1. CuIn<sub>3</sub>P<sub>2</sub>Te<sub>2</sub> (P-4m2, No. 115): r2SCAN+rVV10 single-axis rms displacement u<sub>rms</sub> (Cu, 0 K) 0.052 Å, single-axis rms displacement u<sub>rms</sub> (In, 0 K) 0.042 Å, single-axis rms displacement u<sub>rms</sub> (P, 0 K) 0.051 Å, single-axis rms displacement u<sub>rms</sub> (Te, 0 K) 0.040 Å
2. ordered Cd<sub>0.5</sub>Zn<sub>0.5</sub>Te (Cm, No. 8): r2SCAN+rVV10 single-axis rms displacement u<sub>rms</sub> (Cd, 0 K) 0.048 Å, single-axis rms displacement u<sub>rms</sub> (Zn, 0 K) 0.051 Å, single-axis rms displacement u<sub>rms</sub> (Te, 0 K) 0.041 Å
3. CrTeS (P3m1, No. 156): r2SCAN+rVV10 single-axis rms displacement u<sub>rms</sub> (Cr, 0 K) 0.046 Å, single-axis rms displacement u<sub>rms</sub> (Te, 0 K) 0.040 Å, single-axis rms displacement u<sub>rms</sub> (S, 0 K) 0.051 Å
4. beta-Ti(H<sub>2</sub>PO<sub>4</sub>)(PO<sub>4</sub>): r2SCAN+rVV10 single-axis rms displacement u<sub>rms</sub> (Ti, 0 K) 0.039 Å, single-axis rms displacement u<sub>rms</sub> (H, 0 K) 0.148 Å, single-axis rms displacement u<sub>rms</sub> (P, 0 K) 0.042 Å, single-axis rms displacement u<sub>rms</sub> (O, 0 K) 0.063 Å
5. EuGa<sub>2</sub>As<sub>2</sub>O<sub>7</sub> (R32, No. 155): r2SCAN single-axis rms displacement u<sub>rms</sub> (Eu, 0 K) 0.038 Å, single-axis rms displacement u<sub>rms</sub> (Ga, 0 K) 0.040 Å, single-axis rms displacement u<sub>rms</sub> (As, 0 K) 0.041 Å, single-axis rms displacement u<sub>rms</sub> (O, 0 K) 0.068 Å
6. FePO<sub>4</sub>·H<sub>2</sub>O (C2/c, No. 15): r2SCAN+U single-axis rms displacement u<sub>rms</sub> (Fe, 0 K) 0.041 Å, single-axis rms displacement u<sub>rms</sub> (H, 0 K) 0.125 Å, single-axis rms displacement u<sub>rms</sub> (P, 0 K) 0.040 Å, single-axis rms displacement u<sub>rms</sub> (O, 0 K) 0.059 Å
7. ordered Ga<sub>0.8</sub>Al<sub>0.2</sub>Sb (R3m, No. 160): r2SCAN+rVV10 single-axis rms displacement u<sub>rms</sub> (Ga, 0 K) 0.045 Å, single-axis rms displacement u<sub>rms</sub> (Al, 0 K) 0.054 Å, single-axis rms displacement u<sub>rms</sub> (Sb, 0 K) 0.039 Å
8. AgMnF6 (P-1, triclinic): r2SCAN+U single-axis rms displacement u<sub>rms</sub> (Ag, 0 K) 0.041 Å, single-axis rms displacement u<sub>rms</sub> (Mn, 0 K) 0.041 Å, single-axis rms displacement u<sub>rms</sub> (F, 0 K) 0.067 Å